r2SCAN run on Pd5Au2O8 (C2/m) finished: density ρ = 8.79 g/cm3, decomposition energy (negative if stable) = 41 meV atom⁻¹, cohesive energy = 3.73 eV atom⁻¹
r2SCAN+U run on Cu2In2O5 (Pna21, no. 33) finished: density ρ = 6.77 g/cm3, decomposition energy (negative if stable) = 10 meV atom⁻¹
r2SCAN run on orthorhombic MgGeN2 finished: density ρ = 4.42 g/cm3, cohesive energy = 4.53 eV atom⁻¹; vs experiment: density = 4.41 g/cm³ (X-ray density, X-ray powder diffraction)
r2SCAN run on La2YCu2O4Se2 (I4/mmm, no. 139) finished: density ρ = 6.15 g/cm3, decomposition energy (negative if stable) = 71 meV atom⁻¹, cohesive energy = 5.79 eV atom⁻¹, density of states at the Fermi level = 0.39 per eV per atom
r2SCAN run on K2AuP (Cmcm, no. 63) finished: density ρ = 4.54 g/cm3, decomposition energy (negative if stable) = -60 meV atom⁻¹, cohesive energy = 2.73 eV atom⁻¹
r2SCAN run on V3ZnC2 (P63/mmc, no. 194) finished: density ρ = 6.15 g/cm3, decomposition energy (negative if stable) = 21 meV atom⁻¹, cohesive energy = 5.62 eV atom⁻¹, density of states at the Fermi level = 0.48 per eV per atom
r2SCAN run on NaCuO2 (Pnnm) finished: density ρ = 4.39 g/cm3, decomposition energy (negative if stable) = 28 meV atom⁻¹, cohesive energy = 3.79 eV atom⁻¹
r2SCAN run on PdCu5Zn6 (P-3m1, no. 164) finished: density ρ = 8.87 g/cm3, decomposition energy (negative if stable) = 8 meV atom⁻¹, cohesive energy = 2.87 eV atom⁻¹, density of states at the Fermi level = 0.28 per eV per atom